DFT results

At the LAK with a full core hole on r²SCAN geometries level, the O atom (of those within 4 Å) whose 1s level changes most at an O vacancy (charge +2) in amorphous In-Ga-Zn oxide (In:Ga:Zn = 1:1:2) (remark: such values missed their lab check; a learned potential made the glass; some sites aren't minima in HSE06; most sites include a lasting rearrangement of the glass) shows a standard deviation (1σ) of the O K-edge absorption centroid shift over 35 sites of 0.24 eV, an O K-edge absorption centroid shift relative to the same atom without the defect, averaged over the 3 sites coordinated by 1 Ga and 2 Zn of 0.08 eV, an O K-edge absorption centroid shift relative to the same atom without the defect, averaged over the 5 sites coordinated by 1 Ga and 3 Zn of -0.17 eV, an O K-edge absorption centroid shift relative to the same atom without the defect, averaged over the 3 sites coordinated by 2 In and 2 Zn of -0.16 eV, a shift of the O K-edge absorption centroid relative to the same atom without the defect, mean over the 3 sites bonded to 1 In, 1 Ga and 1 Zn of 0.04 eV and a shift of the O K-edge absorption centroid relative to the same atom without the defect, mean over the 5 sites bonded to 1 In, 1 Ga and 2 Zn of 0.10 eV.
At the r²SCAN with half a core hole level, the O atom (of those within 4 Å) whose 1s level changes most at an O vacancy (charge +2) in amorphous InGaZnO4 of low density (5.53 g/cm³) (remark: such values missed their lab check; a learned potential made the glass; some sites include a lasting rearrangement of the glass) shows a standard deviation (1σ) of the O K-edge absorption centroid shift over 33 sites of 0.25 eV, an O K-edge absorption centroid shift relative to the same atom without the defect, averaged over the 3 sites coordinated by 1 Ga and 3 Zn of -0.33 eV, an O K-edge absorption centroid shift relative to the same atom without the defect, averaged over the 5 sites coordinated by 2 In and 1 Ga of -0.04 eV, a shift of the O K-edge absorption centroid relative to the same atom without the defect, mean over the 3 sites bonded to 2 In, 1 Ga and 1 Zn of -0.31 eV, a shift of the O K-edge absorption centroid relative to the same atom without the defect, mean over the 4 sites bonded to 1 In, 1 Ga and 1 Zn of -0.25 eV and a shift of the O K-edge absorption centroid relative to the same atom without the defect, mean over the 4 sites bonded to 1 In, 1 Ga and 2 Zn of -0.23 eV.